{"compound": "monoclinic Y2Si2O7", "space_group": "No. 5", "method": "r²SCAN+rVV10", "magnetic moment [Bohr magnetons per atom]": 0.00}
{"compound": "monoclinic calcium rhodium arsenide (CaRh3As2)", "space_group": "No. 12", "system": "(100) facet", "method": "r2SCAN meta-GGA", "surface formation energy [J/m^2]": 1.28}
{"compound": "InGa3Ge2S2", "space_group": "P2221", "method": "r2SCAN meta-GGA", "ΔE_f [eV per atom]": -0.35}
{"compound": "trigonal Ca8Ba4H21F3", "space_group": "No. 150", "system": "(11-20) facet", "method": "r2SCAN meta-GGA", "surface formation energy [J/m^2]": 0.54}
{"compound": "hexagonal cesium thorium aluminum silicide (CsTh6Al7Si11)", "space_group": "No. 187", "method": "r2SCAN meta-GGA", "volume [Å³ per atom]": 22.3}
{"compound": "kyawthuite (BiSbO4)", "method": "r²SCAN+rVV10", "ρ [g/cm^3]": 8.46, "energy above the convex hull of competing phases [meV/atom]": -79, "cohesive energy [eV per atom]": 4.34}
{"compound": "Al3TaO7", "space_group": "P-1", "method": "r2SCAN meta-GGA", "bulk modulus B_0 [GPa]": 225}
{"compound": "CdI2-type GeI2", "space_group": "P-3m1", "method": "HSE06 hybrid DFT", "ΔE_f [eV per atom]": -0.33, "experiment": "formation enthalpy = -88.002 kJ/mol (298 K)"}
{"compound": "triclinic Na12V4O17", "space_group": "No. 1", "method": "r2SCAN meta-GGA", "shear elastic modulus [GPa]": 16, "E-modulus [GPa]": 44}
{"compound": "trigonal thallium copper zinc sulfide (TlCuZn10S12)", "space_group": "No. 143", "method": "r²SCANh", "calculated band gap [eV]": 1.74}
{"compound": "triclinic TiGeF6", "space_group": "No. 2", "method": "HSE06 hybrid DFT", "calculated smallest direct gap [eV]": 4.80, "calculated fundamental gap including spin–orbit effects [eV]": 4.76}
{"compound": "hexagonal intermetallic Zr2CoAl3", "space_group": "No. 194", "method": "r2SCAN meta-GGA", "shear elastic modulus [GPa]": 94, "E-modulus [GPa]": 225}